DFT results

With r2SCAN+D3(BJ), we obtain for NaCl-type lanthanum monosulfide a density of states N(E) averaged over approximately EF ± 0.2 eV of 0.542 states/eV per atom and a Fermi-surface average of vF of 7.362 10⁵ m/s.

With vdW-DF2, we obtain for tetragonal rutile vanadium dioxide a density of states N(E) averaged over approximately EF ± 0.2 eV of 0.475 states/eV per atom, a spin polarization around the Fermi energy of 98.05 % and a largest on-site spin moment of 1.033 μB.

Calculations on Ge1 Ni1 Pt1 Si1 (010) in P2₁/m (t_film = 3.6 Å) with r2SCAN (remark: doubtful) yield a density of states N(E) averaged over approximately EF ± 0.2 eV of 0.320 states/eV per atom.

Calculations on Ag2 Cu1 Sn1 (010) in P2₁/m (t_film = 6.9 Å) with PBE yield a density of states N(E) averaged over approximately EF ± 0.2 eV of 0.312 states/eV per atom.